Computed values

With HSE06, we obtain for K2TeI2Br2 (Pmmn) a ΔE vs. Fmmm order of 0.901 meV per atom.
Calculations on Zr2Cd3Ga (Fmmm) with LDA yield a DOS within ~0.4 eV of EF of 0.628 states/eV per atom.
Calculations on W2Ru5Ni (Amm2) (-1% biaxial strain in the (001) plane) with r²SCAN yield a unit-cell parameter a of 4.256 angstrom, a lattice parameter b of 5.388 angstrom, a cell length c of 9.428 angstrom, a ρ of 14.31 g/cc, a nearest-neighbor distance averaged over all atoms of 2.630 angstrom and a minimum first-shell distance around Ni of 2.609 angstrom.
Calculations on tetragonal Sn3Te (I-4, tetragonal) with r²SCAN (remark: doubtful: this method may have relaxed the cell to another structure than the given one) yield an atomic volume of 33.5 Å^3/atom.
With r²SCAN, we obtain for CdSiBr6 (R-3) a ρ of 4.713 g/cc, a nearest-neighbor distance averaged over all atoms of 2.471 angstrom, a unit-cell parameter a of 6.528 angstrom, a cell length c of 17.75 angstrom and a first-shell ⟨d⟩ at the Br site of 2.421 angstrom.
Calculations on monoclinic Ca2Ge4S3Se3 (P2/m, monoclinic) with PBEsol yield an electron band mass of 0.20 m0.
Calculations on C54 TiGe2 (Fddd) with PBEsol+DMFT yield a max. long-lived d moment (PM state) of 0.059 Bohr magnetons, a largest instantaneous d-shell moment m_inst of 1.637 Bohr magnetons and a quasiparticle mass enhancement of 1.112.
With r²SCAN, we obtain for tetragonal Au2NiSn (P4/nmm, tetragonal) a DOS within ~0.2 eV of EF of 0.510 states/eV per atom.
With rev-vdW-DF2, we obtain for SnGe5N8 (F-43m) an atomic volume of 10.9 Å^3/atom.
Calculations on tetragonal NiPt3 (P4/mmm, tetragonal) (-0.8% uniaxial strain along [001]) with PBEsol yield an atomic volume of 13.9 Å^3/atom.
Calculations on tetragonal O6PbSrZr2 (P4/mmm, tetragonal) (at 6 GPa) with PBEsol0 yield a calculated Eg of 5.09 eV.
Calculations on BiN2F5 (Immm) (+1.5% biaxial strain in the (100) plane) with PET-OMat-S+D3(BJ) (machine-learned potential) yield an atomic volume of 19.3 Å^3/atom.